compound, symmetry, case, functional, magnetic moment per atom [μ_B/atom]
potassium manganese chloride, No. 221, -, PBEsol+U, 0.00
VPt3Se6Te2, No. 156, "+2% uniaxial strain along [11-20], other dimensions held", DFT-LDA, 0.13